Crystal & Space group & System & Method & Result \\
\hline
In$_4$Al$_3$Sb$_7$ & R3m, rhombohedral & +3% (0001) biaxial strain, out-of-plane dimension fixed & HSE06 & mean distance to the nearest neighbour 2.783 Å; shortest distance from In to its first shell of neighbours 2.852 Å; longest distance from In to its first shell of neighbours 2.868 Å \\
SrCrO$_2$ & P4/mmm, tetragonal & +2% (100) biaxial strain, out-of-plane dimension fixed & HSE06 & mean distance to the nearest neighbour 2.171 Å; shortest distance from Cr to its first shell of neighbours 1.997 Å; longest distance from Cr to its first shell of neighbours 2.037 Å \\
CoNi$_5$ & P2/m, monoclinic & +1.5% (100) biaxial strain, out-of-plane dimension fixed & PBEsol & mean distance to the nearest neighbour 2.454 Å; shortest distance from Co to its first shell of neighbours 2.457 Å; longest distance from Co to its first shell of neighbours 2.479 Å \\
Sc5RhAg4 & P4/mmm & on the lattice of Sc5RhZn4 & r2SCAN & mean distance to the nearest neighbour 2.852 Å; mean distance from the Ag site to its 8 nearest neighbours 2.887 Å \\